First-principles data

compound & symmetry & case & method & result \\
\hline
CoVSi$_2$ & P4/mmm & - & optB86b-vdW & electronic density of states near the Fermi level (within about 0.2 eV) 0.873 states/eV per atom; average Fermi velocity 1.961 10⁵ m/s \\
CsCl-type AgZn & - & biaxially strained by -1% in the (001) plane & GGA-PBEsol & electronic density of states near the Fermi level (within about 0.2 eV) 0.243 states/eV per atom; average Fermi velocity 14.13 10⁵ m/s \\
CoAl$_7$ & Pmmm & biaxially strained by +1% in the (001) plane & GGA-PBE & electronic density of states near the Fermi level (within about 0.2 eV) 0.374 states/eV per atom; ΔE vs. the undeformed cell 1.723 meV/atom; average of the two in-plane principal stresses (tension taken as positive) 1.817 GPa \\
CuPb3Se2Te2 & Pm & - & r2SCAN meta-GGA & electronic density of states near the Fermi level (within about 0.2 eV) 0.512 states/eV per atom \\